Computed values

AgHF2 [R-3m]
functional: HSE06@PBE
calculated band gap: 3.52 eV